MnPd2Sn in #225, Ga atom occupying a Sn lattice site, 1/8 substitution
functional: r²SCAN
density of states within about 0.4 eV of the Fermi level: 0.387 states/eV per atom
spin polarisation near the Fermi level: -13.74 %
net spin moment of the cell: 34.96 μB
largest spin moment on one atom: 4.311 μB

Li4SnSiS6 in P1
functional: SevenNet-0 (machine-learned potential)
formation energy: -0.98 eV/atom

Ba3CaSr2Fe2O12 in P-4
functional: MS-PBEl
remark: doubtful: it includes the strain energy of another functional's geometry
formation energy: -2.00 eV/atom

ScMnGe in #62
functional: GGA-PBEsol
remark: not the ground state
magnetic moment: 0.67 μB/atom